Calculated properties

* the gas-phase reaction Mo(NEtMe)6 + NH3 → Mo(NH2)(NEtMe)5 + HNEtMe: transition-state theory on r²SCAN-D4//PBE0-D3(BJ) (remark: not checked against measurements; the barrier from the reactants' complex may be much higher) base-10 logarithm of the per-molecule reaction rate in s⁻¹ at 200 °C and p(co-reactant) = 100 Pa -27.2, base-10 logarithm of the per-molecule reaction rate in s⁻¹ at 300 °C and p(co-reactant) = 100 Pa -22.3, base-10 logarithm of the per-molecule reaction rate in s⁻¹ at 400 °C and p(co-reactant) = 100 Pa -18.8
* otherwise hydrogen-terminated Si(110) surface, reaction Cl* + H* → HCl(g) (recombinative desorption) at two top atoms that surface each other across a trough (Si-Cl and Ge-H), in-plane supercell area 1.25 nm²: r²SCAN+rVV10 transition-state interatomic distance of the Cl–H bond made in the reaction 1.35 angstrom, TS bond length of the Ge–H bond that is cleaved 2.19 angstrom, TS bond length of the Si–Cl bond that is cleaved 3.22 angstrom, lower bound on the magnitude of the imaginary frequency at the transition state 163 1/cm
* fluorine-doped silicate glass (SiOF) with 7 at% F (Si36F8O68 supercell), reaction Si-F + HCl → Si-Cl + HF of one molecule with one Si-F bond, one typical 1.57 Å Si–F bond, bonded neighbours: 1 F and 3 O for the target Si, 1 Si for the outgoing F: r²SCAN+rVV10 (remark: this method missed its lab check on reaction energies; the glass is a bond-switching model) free energy change of the reaction at 25 °C with the by-product evolved as gas and every gaseous species at 1 bar 0.70 eV, free energy change of the reaction at 400 °C with the by-product evolved as gas and every gaseous species at 1 bar 0.71 eV, free energy change of the reaction at 900 °C with the by-product evolved as gas and every gaseous species at 1 bar 0.72 eV
* gaseous Ir(CO)(PMe3), name: carbonyl(trimethylphosphine)iridium: ωB97M-V//ωB97X-D3(BJ) (remark: not checked against measurements; includes a large, rough spin-orbit shift) adiabatic ionization potential 6.81 eV, EA (vertical) 0.12 eV, electron affinity (adiabatic) 0.58 eV
* N occupying the oxygen site in amorphous 1:1:4 In-Ga-Zn oxide, O site, original bond lengths 1.82 Å (Ga), 1.89 Å (Zn), 1.92 Å (Zn), Fermi energy at the CBM, relative to ½N2 and ½O2: HSE06 (relaxed in HSE06) (remark: a learned potential made the glass; not checked against measurements, and a related check on crystals missed; one site in one model) formation energy in charge state +1 6.14 eV, formation energy in charge state 0 4.39 eV, formation energy in charge state -1 4.49 eV
* near-interface Ge DB (three Ge back bonds) with extra Cl in Al2O3/Ge(001), depth 0.5 Å in the Ge, lower (001) face against Al2O3, interface 2: HSE06 (remark: one site in one model; the site was built around H, so may be tight; a lower structure may be missing; not checked against measurements) detachment energy of chlorine as a free atom, with the charge state staying at 0 2.57 eV, dissociation energy to release a free Cl atom with the Fermi level at the VBM of Ge (positive if bound) 2.57 eV, Cl detachment energy to a free atom (electron chemical potential at Ge midgap, positive if bound) 2.31 eV, BE relative to gas-phase atomic Cl (E_C − E_F = 0 in Ge, positive = favorable binding) 1.98 eV
* gas-phase ion-pair formation e⁻ + CrCp2 → CrCp⁺ + Cp⁻ + e⁻: ωB97M-V//ωB97X-D3(BJ) (remark: not checked against measurements) thermochemical reaction threshold ΔE(0 K) 8.30 eV
* e + SnF4(AsH3) → F + SnF3(AsH3)+ + 2e (dissociative ionization, gas phase): B2GP-PLYP-D3(BJ)//ωB97X-D3(BJ) (remark: not checked against measurements) thermochemical reaction threshold ΔE(0 K) 12.29 eV
* Ga2O3 in the amorphous state, Ga atom (with a share of the trapped electrons; neighbours O at 1.89, 1.91 and 1.93 Å; nearest metal Ga at 2.37 Å; 3.17 Å from the defect) at interstitial H (charge -1; as a hydroxyl; nearest metals Ga at 2.4 Å, Ga at 2.7 Å, Ga at 2.8 Å, Ga at 2.9 Å and Ga at 3.1 Å): r2SCAN (remark: not checked against measurements; a learned potential made the glass; metals trap two of the electrons, and in HSE06 such forms are almost never as stable as charge +1; without the cell's charged background, about 0.2 eV higher per unit of positive charge; with the core hole its sign may differ) initial-state ΔBE(Ga 1s) vs. the Ga mean in the defect-free film -0.24 eV, change in the atom's initial-state Ga 1s binding energy on introducing the defect -0.14 eV
* B2 TiOs in Pm-3m, r2SCAN structure: LAK + Boltzmann transport with a constant mean free path (remark: not checked against measurements) transverse Lorentz-force magnetoresistance Δρ/ρ (mean over three axes, B × MFP = 100 T nm) 0.90 %, transverse Lorentz-force magnetoresistance Δρ/ρ (mean over three axes, B × MFP = 1000 T nm) 51 %, longitudinal orbital MR ratio [ρ(B) − ρ(0)]/ρ(0) at Bℓ = 100 T nm, three-axis mean 0.10 %, longitudinal orbital MR ratio [ρ(B) − ρ(0)]/ρ(0) at Bℓ = 1000 T nm, three-axis mean 1.4 %
* O vacancy near the interface of HfO2/SiO2 on the Si(110) substrate, 0.6 Å into the amorphous SiO2 from interface 2, the first interface of SiO2 with HfO2, at a site bonded to 2 Hf + 1 Si: TASK (remark: one site in one model; shallow levels aren't counted) q(E_F = E_VBM), Si 2 e, stable charge state with the Fermi level at the conduction band minimum of Si 0.00 e
* NiAl in #221, freestanding nanowire (growth direction [111], diameter 0.42 nm), 6-atom Al3Ni3 repeat unit: RPBE on rescaled r²SCAN geometries density of states at the Fermi level 0.679 states/(eV atom)